{"compound": "Ta₂Re₂Ga", "space_group": "R-3m, No. 166", "method": "DFT-r2SCAN", "formation energy [eV/atom]": -0.23}
{"compound": "Zn₄BeTe₅", "space_group": "I-4, No. 82", "method": "DFT-HSE06", "theoretical energy gap [eV]": 2.72}
{"compound": "La₂CdTe₄", "space_group": "Fd-3m, No. 227", "method": "r²SCAN+rVV10", "calculated density [g/cm³]": 5.48, "energy relative to competing phases [meV atom⁻¹]": 113, "atomization energy per atom [eV/atom]": 4.21}
{"compound": "CrSbO4", "space_group": "Cmmm", "method": "DFT-PBE", "theoretical minimum direct band gap [eV]": 0.58}
{"compound": "Ru₂SbS₃", "space_group": "C2/m, No. 12", "method": "r²SCAN+rVV10", "theoretical energy gap [eV]": 0.10}
{"compound": "Li₃Fe₅O₉", "space_group": "P2₁, No. 4", "method": "DFT-r2SCAN", "formation energy [eV/atom]": -1.82}
{"compound": "ReNi₄", "space_group": "I4/m, No. 87", "method": "DFT-r2SCAN", "cell volume per atom [Å³ per atom]": 11.2}
{"compound": "TiSiAs", "space_group": "P4/nmm, No. 129", "method": "r²SCAN+rVV10", "net spin moment [μB/atom]": 0.00}